- decomposition of surface-bound BH₃ to surface-bound BH₂ and H on Ru(0001) with 11.8 coadsorbed O atoms per nm², cell cross-section 1.02 nm^2: RPBE//rev-vdW-DF2 (remark: not checked against measurements) reaction energy E_rxn, non-interacting separate adsorbates -0.01 eV
- thermal ALD of Rh on Rh(111) from RhH(PF3)4, then O2, then H2, doses: 10 Pa for 2 s then 100 Pa for 10 s then 100 Pa for 10 s, with 5 s purges: a mean-field microkinetic model on r2SCAN+rVV10//rev-vdW-DF2 (worse than guessing on published processes) (remark: this model missed its lab check; the slab's lower magnetic state isn't used; unlimited, CVD-like growth from an endless supply of gas, with solid Rh2P favoured; the precursor alone deposits more if its residues can form a compound; not yet steady) net Rh growth per cycle at 200 °C 0.33 atoms/nm²
- amorphous In-Ga-Zn oxide (In:Ga:Zn = 1:1:4), In atom (neighbours O at 2.07, 2.13, 2.15, 2.16 and 2.36 Å; nearest metal Zn at 3.03 Å; 4.94 Å from the defect) at an O vacancy (charge +1; the missing O was bonded to 4 Zn; nearest metals Zn at 1.8 Å, Zn at 2.1 Å, Zn at 3.1 Å, Zn at 3.2 Å and In at 3.4 Å): LAK on r2SCAN geometries (remark: not checked against measurements; a learned potential made the glass; it may ionize in a larger cell; the isotropic part lacks core polarization; this form is never the stable one in HSE06) ¹¹⁵In isotropic hyperfine coupling constant 88.0 MHz, principal hyperfine parameter Aii of ¹¹⁵In (smallest in magnitude) 86.0 MHz, ¹¹⁵In hyperfine coupling tensor principal component (intermediate in magnitude) 86.0 MHz, principal ¹¹⁵In hyperfine coupling constant of greatest magnitude 90.0 MHz
- clean Al(111), O atom (bonded to C and Si; O-C 1.44 Å, O-Si 1.61 Å; one of 2 alike) of intact adsorbed Si(OEt)4, adsorbed at an areal density of 0.91/nm²: RPBE ΔSCF on r2SCAN+rVV10 geometries (remark: its lab check passed, but had no case like this; the hole is probably overscreened in this small cell) O 1s binding energy (referenced to the Fermi level, calibrated to one measured line) 533.52 eV
- the reaction NbI5* → NbI4* + I* on Si-terminated NbSi2(10-12) precovered with 5.2 I per nm², 1.53 nm² cell: RPBE//rev-vdW-DF2 (remark: it may split as it lands; only an estimate, as no saddle converged; the reactant is unbound in this method, so this means little; the top lies below the separated reactants or products) forward barrier Ea,fwd, referenced to the adsorbed reactant -0.24 eV
- solid Ag3(C5ClF6N2)3 (C5ClF6N2 has SMILES FC(F)(F)c1n[n-]c(C(F)(F)F)c1Cl), molecular crystal, space group Pbca, 8 formula units per primitive cell, an ordered model of a disordered crystal: rev-vdW-DF2 mass per unit volume 2.715 g/cm³, length of the shortest crystallographic axis 13.843 Å, median(a, b, c) 15.330 Å, longest cell axis length 23.892 Å
- amorphous SiO₂ surface with F at an areal density of 4.1 atoms/nm², Si atom (bonded to 3 O and C) of intact adsorbed (3-aminopropyl)triethoxysilane, adsorbed at an areal density of 0.69/nm²: r2SCAN on r2SCAN+rVV10 geometries (remark: one small patch, and a learned potential made the glass; the surface is metastable, as it has a lower form) Bader effective charge of silicon in the ground state 3.09 e, net Bader charge of the core-ionized silicon atom, core-hole charge included 2.93 e, Bader electron gain ΔN of the adsorbate in response to core ionization (overestimates the transferred charge) 0.07
- dimer-reconstructed Si(100)-(2×1) surface with each dimer atom capped by one Cl, etch step (*O)(*Si)(*SiCl)SiCl + Cl(g) → Si-Cl-Si, with the radical bridging the two atoms whose bond has parted (Cl• breaking the Si-Si dimer bond; O inserted in one of its back bonds), 1.18 nm^2 surface supercell: HSE06-D3(BJ)//r2SCAN+rVV10 (remark: not checked against measurements; its electronic state is in doubt; without the halogen atom's spin-orbit coupling) E(product) − E(separated reactants) -1.43 eV
- elementary step *SiH₃CH₃ → *SiH₂CH₃ + *H on tetragonal-phase MoSi₂(110) with mixed Mo/Si termination: harmonic transition-state theory on rev-vdW-DF2 (remark: this method missed its lab check on barriers; an earlier saddle may be higher) log₁₀ of the forward rate constant kf (s⁻¹) at 200 °C 12.7, log₁₀ of the forward rate constant kf (s⁻¹) at 300 °C 12.7, log₁₀ of the forward rate constant kf (s⁻¹) at 400 °C 12.8, base-10 logarithm of the per-site reverse rate constant in s⁻¹ at 300 °C and unit coverages 12.9, log10 of the reactive sticking coefficient at 300 °C 0.0
- a 4-atom Mg cluster on TiN(111), with a full layer of O in the places of the next N, lowest flat-lying form: r2SCAN+rVV10 (remark: an idealized termination) minimum intra-cluster Mg-Mg bond length 2.97 Å, shortest adsorbate–O(surface) distance 2.01 Å, Hirshfeld net spin population N↑ − N↓ of the cluster 0.8 Bohr magnetons, cluster adhesion energy referenced to the unrelaxed gas-phase cluster in its supported shape (positive means bound) 8.90 eV
- amorphous multicomponent oxide with In, Ga and Zn cations in a mole ratio of 2:1:3, Ga atom (bonded to 4 O; 3.48 Å from the defect) at an O vacancy holding one H (charge +1; as H on metal; the missing O was bonded to 2 In and 2 Zn; nearest metals Zn at 2.0 Å, In at 2.1 Å, In at 2.4 Å, Zn at 2.5 Å and Zn at 3.5 Å): r2SCAN (remark: such values missed their lab check; a learned potential made the glass) nuclear quadrupole coupling constant C_Q of ⁷¹Ga 14.4 MHz, asymmetry ηQ of the quadrupole coupling tensor 0.45
- gaseous Si(NEtMe)(OMe)3, name: (ethylmethylamino)trimethoxysilane: G0W0@ωB97X-D3(BJ)//ωB97X-D3(BJ) binding energy of occupied level 7, counted from the highest, with levels of like energy grouped 12.4 eV, binding energy of occupied level 8, counted from the highest, with levels of like energy grouped 12.8 eV, binding energy of occupied level 9, counted from the highest, with levels of like energy grouped 13.2 eV, binding energy of occupied level 10, counted from the highest, with levels of like energy grouped 13.8 eV, binding energy of occupied level 11, counted from the highest, with levels of like energy grouped 14.0 eV, binding energy of occupied level 12, counted from the highest, with levels of like energy grouped 14.9 eV
- a free-standing (100) film of 8 cation layers cut from tetragonal (P42/nmc) Hf0.5Zr0.5O2, indexed on a 3.6 × 3.6 × 5.2 Å cell, Hf and Zr in alternate planes, with 1 HCl taken up on each face per 37 Å² cell: r2SCAN+rVV10 (remark: not checked against measurements; the bare film is only metastable; sensitive to the arrangement of H) shift in bulk-based ionization potential from the bare-slab value (averaged over both surfaces) 0.93 eV
- hydroxylated monoclinic HfO2(001), with 7.6 bridging OH per nm², then modified (added HCl: 5.7 per nm²), recoil ejection of H2O from the surface, whole H₂O group kicked along the outward surface normal, 1 O–Hf bond to the surface, group's O atom 1.14 Å below the topmost atom, 1.06 nm² cell, 0 K: r2SCAN d(O–Hf) for the bond to the surface before the kick 2.26 Å, mean oxygen-hydrogen bond length within the group before the kick 0.98 Å, net Bader (AIM) charge on the group in the pre-recoil state 0.00 e, pre-recoil Bader charge QB of the O that receives the kick -1.33 e, pre-recoil average Bader net charge of the hafnium atoms bonded to it 2.63 e
- GaN (gallium(III) nitride), Mn–P defect pair (Mn_{Ga}–P_{N}), charge 0, spin 2, about C3v symmetry, nucleus: Ga with 4 N at 1.94 to 2.01 Å, 4.65 Å from the atom with the most spin: r2SCAN on HSE06 geometries (remark: the isotropic part lacks core polarization; in a test radical the isotropic part was over 25% off the all-electron value) ⁶⁹Ga isotropic hyperfine coupling 3.88 MHz, anisotropic part (A∥ − a_iso)/2 of the ⁶⁹Ga hyperfine interaction 0.28 MHz
- diffusion of the interstitial N along the coincidence interface of RhAl(110) with O-terminated α-quartz SiO2(0001), matched at 10:6 surface cells, rotated by 0°, SiO2 strained by 0.9% and -1.1%: PBEsol (remark: the same calculation in r2SCAN missed its lab check; an idealized interface; metastable, as the host can rebuild around the defect) ΔE_seg (reference: same defect in bulk RhAl, negative = segregation favored) -3.26 eV
- indium on the hafnium site near the interface of a-HfO₂ on a-InGaZnO₄, 0.4 Å from interface 1 in a-HfO₂, coordinated by 6 O: HISS (remark: one site in one model; includes a wider rearrangement of the stack; involves a charge at which the stack's own anions bond to each other; not converged with the cell's size; the same calculation in HSE06 missed its lab check) U_eff (q = 0) -1.14 eV
- indium gallium oxide (amorphous, 2 In per 1 Ga), In atom (bonded to 6 O and 1 H; to 6 O without the defect; 2.13 Å from the defect) at interstitial H (charge -1; as H on metal; nearest metals In at 1.8 Å, In at 2.0 Å, In at 2.1 Å, Ga at 3.2 Å and In at 3.5 Å): r2SCAN (remark: such values missed their lab check, which had only other elements; a learned potential made the glass; usually not the lowest form at this charge) nuclear quadrupole interaction constant C_Q(¹¹⁵In) -222 MHz, asymmetry ηQ of the quadrupole coupling tensor 0.36
- rhombohedral lanthanum aluminum oxide, Al monovacancy (V_{Al}), spin magnetic moments of 1 and 0 μB in charge states -2 and -3, respectively: r2SCAN (remark: one charge is never the lowest (negative U); such values missed their lab check) effective mode energy in charge state -2, one-dimensional -2/-3 configuration coordinate 24 meV, Franck–Condon relaxation energy in charge state -3 after a vertical transition from charge state -2 0.45 eV, S (q = -3, from the q = -2 geometry) 8.4, effective mode energy in charge state -3, one-dimensional -2/-3 configuration coordinate 28 meV, photoluminescence linewidth at 0 K for recombination of a conduction-band electron with the defect in charge state -2 0.40 eV
- TaN(100) (cubic, clean, distorted), surface N atom (bonded to 4 Ta, and to Si of the adsorbate; 0.4 Å above the adsorbate-free surface's top heavy atom) beside reacted SiMe3(OMe) (split into C3H9Si (on N) and CH3O (on Ta)), adsorbed at an areal density of 0.65/nm²: PBEsol ΔSCF on r2SCAN+rVV10 geometries (remark: its lab check passed, but had no case like this; the thin slab distorts; the surface is metastable, as it has a lower form; the slab is probably too thin, so it may be 0.4 eV off; other products may be lower) N 1s binding energy (referenced to the Fermi level, calibrated to one measured line) 398.20 eV, N 1s chemical shift referenced to the substrate's own N 1s line -0.44 eV
- Ba-doped antipolar orthorhombic Pbca Hf₀.₅Zr₀.₅O₂ with 3.12% Ba on the cation sites and 1.56% charge-compensating O vacancies on the O sites, coherent with the (111) plane of the polar phase at +2% biaxial strain, in its own most stable orientation, one SQS supercell (Zr₁₆Hf₁₅BaO₆₃): HSE06 on r2SCAN+rVV10 geometries (remark: not checked against measurements) HOMO offset relative to the polar Pca2_1 film, with levels aligned at the anions -0.05 eV, E_CBM − E_CBM(polar Pca21 film), aligned at the anions -0.01 eV
- elementary step Al(CH₃)₃* → Al(CH₃)₂* + CH₃* over Mo(321) in the presence of 3.0 preadsorbed (CH₃)₃CN species per nm², cell cross-section 1.67 nm^2: rev-vdW-DF2 (remark: the layer has a lower arrangement that the search missed; the layer rearranges into a higher form than its reference, and a lower one may exist; the search may have missed a lower arrangement of the layer) Al-C bond length in the transition state (breaking bond) 2.50 Å, ν‡ (magnitude of the imaginary frequency, fixed slab) 64 cm^-1, transition-state net Bader charge of the adsorbate -0.20 e, zero-point vibrational energy correction to the forward reaction barrier 0.02 eV
- gas-phase dissociation Pt(CO)2(PMe3) → Pt(CO)2 + PMe3: r2SCAN-D4//ωB97X-D3(BJ) (remark: not checked against measurements) D_0 1.59 eV
- Al₇BN₈ in Cm, substitutional Se on the N site (Se_{N}), ordered alloy, Wyckoff position 2a, neighbors: 1 B + 3 Al, mean distance 1.83 Å: r2SCAN (remark: this charge state isn't settled; may be far off, from a poor partition) QTAIM charge of the Se atom with the defect in the +1 charge state -1.55 e, QTAIM charge of the Se atom with the defect in the -1 charge state -1.62 e